V2SiO5 (Fddd), (011) surface, ending in half a plane of V over O, from the bulk band edges
functional: HSE
electron affinity: 3.40 eV

NaCaSiO₃(OH) (P2₁), Na-on-Ca antisite
functional: r²SCAN with HSE06 band edges
remark: further charges may be stable
transition level above valence band (0/-1): 1.80 eV
transition level below conduction band (0/-1): 4.49 eV

Ca2ScWO6 (P21/c), (010) surface, ending in O over O and Ca, from the bulk band edges
functional: r²SCAN+U
electron affinity: 3.22 eV

PtGeSeS₂ (1 0 0) surface (C2/m), outermost layer S, subsurface PtS, from the bulk band edges
functional: r²SCAN+rVV10
ionization energy: 5.84 eV

ordered ZnTe₀.₂Se₀.₈ (I4̄m2), neutral Se monovacancy, 4f site (0, 0.5, 0.65), under Se-rich conditions
functional: r²SCAN
defect formation energy: 3.84 eV

baddeleyite (ZrO₂), defect pair of a F interstitial defect and a Ca dopant on a Zr site
functional: HSE
remark: Ca_Zr–F_i can rearrange into a lower defect; shallow levels aren't counted
lowest stable charge: -3 e

SrMgGe (Pnma), B dopant on a Ge site
functional: r²SCAN with HSE06 band edges
transition level above valence band (0/-1): 0.01 eV
transition level below conduction band (0/-1): 0.38 eV

V₃As₂ (P4/m)
functional: r²SCAN
calculated band gap: 0.00 eV